r2SCAN meta-GGA gives the (114) surface of FeAl4Si (I4/mcm) (no spin) a work function of 4.4 eV.
r2SCAN meta-GGA predicts that the (130) face of Ti₃GeO (Cmcm) has a work function of 3.9 eV.
r2SCAN meta-GGA gives the (001) face of Li₂LaAu (Pmmn) a work function of 2.9 eV.
r2SCAN meta-GGA predicts that the (321) face of BaZn (Pm3̄m) has a work function of 2.2 eV.
r2SCAN meta-GGA predicts that the (101̄2) face of Ca₂YSe₃ (P3̄m1) has a work function of 2.3 eV.
r2SCAN meta-GGA predicts that the (201) surface of Li4BaPd2 (P42/mnm) has a work function of 2.8 eV.
r²SCAN+rVV10 predicts that the (150) face of CaCuAl₄ (Cmcm) has a work function of 4.0 eV.
r2SCAN meta-GGA predicts that the (111) face of Sr₂CuGa₇ (P4̄m2) has a work function of 3.7 eV.
r2SCAN meta-GGA predicts that the (101) surface of LiEr4Ge4 (Pnma) has a work function of 3.6 eV.
r2SCAN meta-GGA predicts that the (112̄3) face of Fe₃Co₄Ga (R3̄m) has a work function of 4.4 eV.
r2SCAN meta-GGA gives the (001) face of ThCr2Si2-type LaCo₂P₂ a work function of 1.8 eV.
r2SCAN meta-GGA gives the (131) face of TiNb₄In (Cmmm) a work function of 4.4 eV.
r2SCAN meta-GGA gives the (110) face of K₃Pt₄Pb₄ (I4̄3m) a work function of 2.4 eV.
r2SCAN meta-GGA predicts that the (210) surface of CaMg3Zn (P21/m) has a work function of 3.5 eV.
r2SCAN meta-GGA gives the (0001) face of Fe₂Ni₇ (P3̄1m) a work function of 4.9 eV.
r2SCAN meta-GGA predicts that the (0001) surface of hexagonal FeGe (P6/mmm) has a work function of 5.0 eV.
r2SCAN meta-GGA gives the (110) face of Hf₂IrN₂ (I4/mmm) a work function of 3.5 eV.
r²SCAN+rVV10 gives the (001) surface of Ru2Si (Pnma) a work function of 4.7 eV.
r2SCAN meta-GGA predicts that the (112) face of Nb₅GaB₂ (I4/mcm) has a work function of 3.3 eV.
DFT (PBEsol) predicts that the (110) face of pyrochlore bismuth ruthenium oxide has a work function of 4.5 eV.
r2SCAN meta-GGA gives the (001) face of Y₃GeSe₂ (Immm) a work function of 2.5 eV.
r2SCAN meta-GGA predicts that the (131) face of LaNi₃In₆ (Pmmn) (no spin) has a work function of 4.0 eV.
r2SCAN meta-GGA gives the (113) face of RhCu₂Al₇ (P4/mnc) a work function of 4.3 eV.
r2SCAN meta-GGA gives the (0001) face of Y₅Ge₃ (P6₃/mcm) a work function of 2.3 eV.
r²SCAN+rVV10 gives the (103) face of Mg₄ZnIn₃ (P4/mmm) a work function of 3.9 eV.
r2SCAN meta-GGA predicts that the (011) face of Th₅Ge₄Se (Immm) has a work function of 3.3 eV.
r2SCAN meta-GGA predicts that the (101) face of Nb₅AlSn₂ (I4/mcm) has a work function of 4.1 eV.
r2SCAN meta-GGA gives the (100) surface of CaCoSi2 (Cmcm) (no spin) a work function of 3.9 eV.
r²SCAN+rVV10 gives the (021) face of La₃Co₂TlSn₆ (Cmmm) a work function of 3.2 eV.
r2SCAN meta-GGA gives the (110) face of L10 iron palladium a work function of 4.5 eV.
r2SCAN meta-GGA gives the (210) face of A15 Mo₃Ge a work function of 4.4 eV.
r2SCAN meta-GGA predicts that the (105) surface of AcGe2 (I41/amd) has a work function of 3.5 eV.